DFT results

We ran ωB97M-V/SMD//B3LYP-D4 on the aqueous cleavage of the Si-H bond of SiH(GeH3)2-H (a cluster model of SiGe) by water (3 further explicit waters, in pure water, direct path with no adduct) (remark: this method missed its lab check) and found that its relative electronic energy of the pre-reactive complex (separated reactants set to zero) is -24.3 kJ mol⁻¹, its electronic energy of the transition state relative to the separated reactants (Si-O forms, Si-H breaks and 4 H transfers) is 91.7 kJ/mol and its ΔE_elec of the product complex vs. separated reactants is -49.5 kJ mol⁻¹.
When an extra B atom in amorphous MoN (in one cell, at the most stable site, with nearby atoms N 1.45, N 1.46, N 1.47, Mo 2.47, Mo 2.47, Mo 2.48 Å away, without zero-point energy) is calculated with DFT (r2SCAN) (remark: not checked against measurements; a learned potential made the glass), the solution energy at the most stable site (per atom, from α-rhombohedral B) is -0.15 eV.